Simulation summary

With HSE06-D3(BJ)//r2SCAN+rVV10, we obtain for the etch step *GaBr + HBr(g) → *GaBr-Br + H (on 1 P), where Br is shared with Ga (HBr splitting its H-Br bond; once the site has reacted with 1 HBr) on bare GaP(110) (1.25 nm² cell) (remark: not checked against measurements; a barrierless path may exist; a higher saddle may lie on the way; the product is barely a minimum; the saddle covers only a later part of the step; the saddle covers only part of the step) a backward reaction barrier of -0.02 eV. With r2SCAN meta-GGA, we obtain for O on As's site at the Ga core of the Frank partial of vacancy type in GaAs (F-43m) (Burgers vector 1/3⟨111⟩, line along ⟨110⟩, fault plane (111), lowest core structure found, one defect per 16.0 Å of line) a dNN(O) at the dislocation core, q = +1 of 1.96 Å, a Löwdin atomic charge of O at the dislocation core (defect charge state +1) of -0.68 e, a distance of the lowest-energy site from the dislocation core centre, charge state +1 of 3.9 Å and an excess Voronoi cell volume in the defect-free core at its preferred segregation site (charge state +1) of -5.3 %. With r2SCAN meta-GGA, we obtain for Li on Sr's site in Aurivillius-phase SrBi2Ta2O9 (Cmc21) a number of unpaired electrons (q = +1) of 0.0, a number of unpaired electrons (q = 0) of 1 and a number of unpaired electrons (q = -1) of 0.0. With transition-state theory on r2SCAN on r2SCAN+rVV10 geometries, we obtain for one CH4 molecule in vitreous TiSi₂O₆ (remark: not checked against measurements; a learned potential made the glass; uncertain by an order of magnitude or more; a real film may be far more permeable; in some cells a lower path may be missing) a 5-cell median of log₁₀ permeability at 25 °C in the dilute limit, with permeability in mol·m/(m²·s·Pa) of -53.0, a 5-cell median of log₁₀ permeability at 200 °C in the dilute limit, with permeability in mol·m/(m²·s·Pa) of -39.1, a 5-cell median of log₁₀ permeability at 400 °C in the dilute limit, with permeability in mol·m/(m²·s·Pa) of -32.0 and a 5-cell median of log₁₀ permeability at 900 °C in the dilute limit, with permeability in mol·m/(m²·s·Pa) of -24.7. Calculations on gaseous WCl5(OMe2) (name: pentachloro(dimethyl ether)tungsten) with G0W0@ωB97X-D3(BJ)//ωB97X-D3(BJ) (remark: not checked against measurements) yield an IE of occupied level 13, numbered from the top with degenerate levels merged of 14.0 eV, an IE of occupied level 14, numbered from the top with degenerate levels merged of 14.8 eV, an IE of occupied level 15, numbered from the top with degenerate levels merged of 14.8 eV, an IE of occupied level 16, numbered from the top with degenerate levels merged of 14.9 eV, an IE of occupied level 17, numbered from the top with degenerate levels merged of 15.4 eV and an IE of occupied level 18, numbered from the top with degenerate levels merged of 17.7 eV. With HISS + transition-state theory with r2SCAN prefactors, we obtain for interstitial H in amorphous In-Ga-Zn oxide (In:Ga:Zn = 3:1:1) (168-atom sample no. 8) (remark: a learned potential made the glass; the activation energy is too high, to judge by measurements) a log10 D0 (cm²/s), q = +1, 100–400 °C of -0.7. With DFT (PBEsol), we obtain for Cᵢ in beta-N₄Si₃ (charge state -2) a d(C–N) to the closest N atom of 1.49 Å, a radial force constant of the shortest C–N pair of 17.4 eV/Å², a shortest C–Si distance around C (×2) of 1.81 Å, a spring constant along the C–Si axis for each of the 2 nearest Si atoms of 17.0 eV/Å², a 3rd shortest C–Si interatomic distance of 1.84 Å and a spring constant for stretching between carbon and the 3rd closest silicon atom of 14.3 eV/Å². With harmonic transition-state theory on RPBE//rev-vdW-DF2, we obtain for the reaction Si3H8* → SiH3SiH2* + SiH3* on Si-terminated IrSi(011) (axes b < a < c) precovered with 4.4 PF3 per nm² (slab cell with a surface area of 1.57 nm²) (remark: the surface itself rearranges; a bond is so stretched that an adsorbate may be little more than its pieces; an adsorbed state may be short-lived; further bonds break past the saddle) a lg(k_rev/s⁻¹) at 300 °C, site-normalised, unit coverages of -0.8. Calculations on a v_Si-Fᵢ pair in 4H-CSi (P6₃mc, #186) (4H, q = -3, Si site (4 × C at 1.88–1.89 Å)) with r2SCAN meta-GGA (remark: such values missed their lab check) yield a C 1s binding energy shift relative to defect-free bulk in the initial-state approximation (single atom 1.4 Å from the defect centre) of 0.36 eV, an initial-state ΔEB(C 1s), defective minus perfect crystal, for a single atom 2.5 Å from the defect centre (lower signed value of 2 site types there) of -2.96 eV, an initial-state C 1s core-level shift (CLS, binding-energy scale) from pristine bulk for one atom in the shell 2.5 Å from the defect center, higher in value of the shell's 2 site classes of -2.81 eV, a C 1s binding energy shift relative to defect-free bulk in the initial-state approximation (single atom 2.6 Å from the defect centre) of -2.93 eV, an initial-state Si 2p core-level shift (CLS) in binding energy vs. pristine bulk, mean over 2 atoms 2.6 Å from the defect centre of -1.08 eV and a Si 2p binding energy shift relative to defect-free bulk in the initial-state approximation (single atom 2.7 Å from the defect centre) of -1.07 eV. Calculations on the reaction Si-H* + B(OEt)3 → Si-B(OEt)2* + EtOH (ligand exchange on a hydrogen-ended surface) on H:Si(100)-2×1 with both atoms of every dimer singly terminated (A_cell = 1.18 nm²) with r2SCAN+rVV10 (remark: its k-points omit Γ, so the gap may be too wide) yield a lowest unoccupied orbital energy of the slab on the vacuum scale after the step, once any gaseous product has left of -3.03 eV. With r2SCAN+rVV10, we obtain for an unsupported 8-cation-layer (011) slab cleaved from ferroelectric o-ZrO₂ (Pca21) (polar axis along c, 4 H₂O adsorbed on each surface per 38 Å² cell) (remark: this method missed its lab check; includes the effect of the field from its faces' net charge; the bare film is only metastable) an average adsorption energy E_ads per H₂O molecule, referenced to the clean slab (negative if favourable) of -1.335 eV. With PBEsol ΔSCF on r2SCAN+rVV10 geometries, we obtain for a Cl atom (bonded to Mo; accepting 2 H bonds from O) of intact adsorbed MoO2Cl2 on hydroxylated monoclinic HfO2(-111), with 2.3 terminal OH, 2.3 bridging OH and 2.3 H2O per nm² (coverage 0.76 per nm²) (remark: not checked against measurements; a bond of the surface opens) a ΔBE(Cl 2p3/2) vs. Cl bonded to Mo in MoO₂Cl₂(g) of -3.47 eV. With ωB97M-V//ωB97X-D3(BJ), we obtain for an intermediate complex in the ligand exchange NiCl₂ + Al(C₂H₅)₃ → Ni(C₂H₅)Cl + Al(C₂H₅)₂Cl in the gas phase (S = 1, with both the original and the newly formed bonds) (remark: not checked against measurements) an enthalpy relative to the separated reactants at 298 K of -156.4 kJ mol⁻¹. Calculations on the reaction SiCl2N(CH3)2* → N(CH3)2* + SiCl2* on Si-terminated HfSi(210) (axes b < c < a) with rev-vdW-DF2 yield a N-Si bond length in the transition state (breaking bond) of 3.24 Å, a rigid-slab imaginary frequency at the first-order saddle point, given as a positive number of 23 1/cm, a net Bader charge of the adsorbate at the transition state of -0.94 e and a ZPE(TS) − ZPE(reactant state) of -0.06 eV. Calculations on an In atom (with a share of the trapped electrons; neighbours O at 2.17, 2.25, 2.26 and 2.42 Å; nearest metal Zn at 2.65 Å; 3.68 Å from the defect) at an O vacancy holding one H (charge -1; as H on metal; the missing O was bonded to 3 In and 1 Zn; nearest metals In at 2.0 Å, In at 2.1 Å, Zn at 2.4 Å, Zn at 3.2 Å and Zn at 3.2 Å) in amorphous phase of In-Ga-Zn-O with 2:1:3 cation stoichiometry with HSE06 on r2SCAN geometries (remark: such values missed their lab check, which had only other elements; a learned potential made the glass; it may ionize in a larger cell; metals trap two of the electrons, and in HSE06 such forms are almost never as stable as charge +1; includes a lasting rearrangement of the glass) yield a ¹¹⁵In NQCC (C_Q) of -295 MHz and an asymmetry parameter η of the electric field gradient tensor of 0.63. Calculations on CH3CH2OH adsorbed on clean TiC(100) (molecularly adsorbed at 0.82 per nm²) with r2SCAN+rVV10 yield a slab deformation energy of 0.07 eV, an adsorbate deformation energy of 0.02 eV, an interaction energy of adsorbate and substrate frozen in their adsorbed geometries of -0.96 eV and an E_ads,nl (nonlocal dispersion part of the adsorption energy) of -0.23 eV. With harmonic transition-state theory on rev-vdW-DF2, we obtain for the reaction Ti(N(CH3)2)3(Cp)* → Ti(N(CH3)2)3* + (Cp)* on Si-terminated C54-TiSi2(111) precovered with 13.2 H per nm² (slab cell with a surface area of 1.82 nm²) (remark: this method missed its lab check on clean surfaces' barriers; the surface itself rearranges; the layer rearranges into a lower form than its reference; counts from the reactant's rearranged layer; the top may be too high, as its layer is in a higher form than the reactant's; the search may have missed a lower arrangement of the layer; may include a further rebuilding of the surface; may be too fast, as any rise to the separated fragments isn't counted) a log10(k1/s⁻¹), forward step, T = 200 °C of -3.4, a log10(k1/s⁻¹), forward step, T = 300 °C of -0.5 and a log10(k1/s⁻¹), forward step, T = 400 °C of 1.5. Calculations on O on As's site at the As core of the 90° Shockley partial in AsB (F4̄3m, #216) (Burgers vector 1/6⟨112⟩, line along ⟨110⟩, glide plane (111), core structure: glide set, with the double-period reconstruction, one defect per 13.5 Å of line) with HSE06 on r2SCAN geometries (remark: not checked against measurements; an electronic state is unsure) yield an equilibrium charge state q at the dislocation core for EF = E_VBM + 46% of Eg of -1 e, a thermodynamically stable defect charge state in bulk, EF at 46% of the band gap above the VBM of 0.00 e, an ε(+1/0) − E_VBM in the bulk of 0.44 eV and an ε(0/-1) − E_VBM in the bulk of 0.98 eV. Calculations on Be on Ga's site next to a vacancy of Ga in wurtzite GaN (P63mc) (net spin 2 μB at charge +2 and 1 μB at charge +1) with r2SCAN meta-GGA (remark: the same atoms are lower as another defect; such energies were too low in their lab check) yield a vertical emission energy for radiative capture of an electron by the defect in charge state +2 of 1.71 eV and an E_opt (vertical), hole photoionization to the valence band from charge +2 of 0.65 eV. With PBE0-D3(BJ)//ωB97X-D3(BJ) (ωB97X-V for some structures), we obtain for the reactant adduct in the vapor-phase protolysis step RuOF₄ + H₂O₂ → RuO(OOH)F₃ + HF (2S+1 = 1) (remark: not checked against measurements) an enthalpy relative to the separated reactants at 298 K of -42.8 kJ mol⁻¹. Calculations on a Hᵢ-Hᵢ pair in cubic O₃Y₂ (charge +1, spin 1/2, about C1 symmetry, nucleus: H with 1 O at 0.99 Å and 3 Y at 2.33 to 2.68 Å, part of the defect, 4.67 Å from the atom with the most spin) with PBEsol on HSE06 geometries (remark: this charge is never the stable one) yield a ¹H Fermi contact coupling of -0.09 MHz, a T(¹H) (A∥ = A_iso + 2T) of 0.68 MHz and a N↑ − N↓ in the atom's Voronoi cell of 0.000 electrons. Calculations on the bond-breaking step CH₃OH* → CH₂OH* + hydrogen adatom on iridium (111) with a preadsorbed CO density of 3.9 nm⁻² (slab cell with a surface area of 1.03 nm²) with harmonic transition-state theory on r2SCAN+rVV10//rev-vdW-DF2 (remark: the same calculation in rev-vdW-DF2 missed its lab check on clean surfaces' barriers) yield a log10(k1/s⁻¹), forward step, T = 200 °C of 4.9, a log10(k1/s⁻¹), forward step, T = 300 °C of 6.2, a log10(k1/s⁻¹), forward step, T = 400 °C of 7.2 and a lg(k_rev/s⁻¹) at 300 °C, site-normalised, unit coverages of 4.9. With r2SCAN+rVV10, we obtain for the O interstitial near the amorphous HfO₂/monolayer MoS₂ interface (0.1 Å into the monolayer MoS2 from interface 1, bonded to 1 S at charge 0, bonded to 1 H + 1 Hf at charge -2) (remark: one site in one model; the defect moves or rebonds away from this site; the same calculation in HSE06 missed its lab check) an effective U for charge state -1 of -1.01 eV. With TASK on r2SCAN geometries, we obtain for α-Ga2O3 (R-3c) with Hf on 3.12% of the Ga sites (1.3×10²¹ cm⁻³) (periodic array of neutral dopants, at the undoped r2SCAN lattice, no spin-orbit coupling) (remark: the same calculation in HSE06 missed its lab check) a Fermi level position with respect to the valence band edge (EF − Ev) of 5.846 eV, an electron Drude effective mass of 0.458 m₀ and a Drude plasma frequency of 1.97 eV.